Simulation summary

Compound  Space group  Case  Method  Calculated band gap [eV]
CoNi3Si8  No. 65  ε_biax = +2.25% in the (010) plane  DFT-r2SCAN  0.0
Y2ScGaN4  Pmm2  on the lattice of Y2ScInN4  DFT-PBEsol  0.6
Sr2SnAs2  No. 71  -  DFT-HSE06  0.0
C4H10  No. 14  pressure: 3 GPa  HSE06+D3  9.0
Zn6SSe2Te3  No. 6  ε_biax = -1.5% in the (001) plane  HSE06@PBE  1.9
Li2CuTaS4  No. 7  -  LC-ωPBE  7.5
Ca3Ga2O6  I4/mmm  -  DD-RSH-CAM  4.8
RuBi4Br2  No. 87  -  HSE06+D3  1.2